Computed values

SevenNet-0 (machine-learned potential) predicts that MnNiTiO₄ (Imma, no. 74) (remark: not the ground state) has a VRH shear modulus G of 50.20 GPa, a Hill-averaged Young's modulus of 135.7 GPa, a largest normal-mode wavenumber at the simulation cell's Brillouin-zone center of 710.9 cm^-1, a Ni₂TiO₄–Mn₂TiO₄ mixing energy (Fd-3m endmembers as reference) of 7.367 meV per atom, a ν (Hill average) of 0.351 and a longitudinal sound speed in the polycrystalline material of 6.798 km s⁻¹.